Computed values

| crystal | theory | remark | total-energy difference, adatom at the base of the step minus adatom on the terrace [eV] |
|---|---|---|---|
| single Ru adatom at a triangular-microfacet step edge (B step) on the (111) face of Au | RPBE | a lower site may have been missed; the adatom is metastable, as it's lower once it enters or rearranges the surface | -0.774 |